Computed values

β-ZrF4(100) plus one ZrF4 formula unit, reaction Zr* + 4 F* + SiBr4(g) → ZrF3Br(g) + SiFBr3(g) at the added Zr atom (originally bonded to 6 F), 1.54 nm² surface cell by HSE06-D3(BJ)//r2SCAN+rVV10 (remark: r2SCAN+rVV10 missed its lab check on which materials etch) → overall reaction energy per atom removed 1.35 eV
GaF3(01-12) with one added GaF3 unit, reaction Ga* + 3 F* + 3 C2H6(g) → Ga(C2H5)3(g) + 3 HF(g) at the added Ga atom (originally bonded to 6 F), 2.01 nm² surface cell by HSE06-D3(BJ)//r2SCAN+rVV10 (remark: r2SCAN+rVV10 missed its lab check on which materials etch) → overall reaction energy per atom removed 5.38 eV